Task: estimate the PBE+U result for CoTi3O7 (R-3, rhombohedral).
Answer: volume 12 Å³ per atom

Q: What does PET-OMAD-S (machine-learned potential) give for Sc4YN5 (I4/mmm, tetragonal)?
A: The elastic constant C44 is 149.8 GPa, the Poisson's ratio (Hill average) is 0.185, the longitudinal speed of sound in a polycrystal is 9.108 km/s, the transverse speed of sound in a polycrystal is 5.663 km/s and the elastic Debye temperature is 815.5 K.

Q: What does r2SCAN+D3(BJ) give for Ga4Se3S (P3m1, trigonal)?
A: The mean distance to the nearest neighbour is 2.419 Å, the lattice constant a is 3.710 Å, the lattice constant c is 15.93 Å and the mean distance from the Ga site to its 4 nearest neighbours is 2.426 Å.

Q: What does PET-OMat-S (machine-learned potential) give for Na2ScBiSb (P4/nmm, tetragonal) (+1.6% equibiaxial strain in (001))?
A: The volume is 32 Å³ per atom.

Q: What does DFT (LDA) give for WMoO2S2 (P-6m2, hexagonal)?
A: The formation energy is -1.5 eV per atom.

Task: estimate the WC result for an atomically thin sheet of ZrPtS2Se2 (uniaxial Δa/a_0 = +4.5%, with a the shortest lattice vector).
Answer: mean electron effective mass 0.42 electron masses

Task: estimate the HSE06@PBE result for Li2TaNbO6 (R-3, rhombohedral).
Answer: calculated band gap 4.8 eV

Task: estimate the DFT-PBE result for V2MnCoAs2 (R3m, rhombohedral) (-3% equibiaxial strain in (11-20)).
Answer: volume 14 Å³ per atom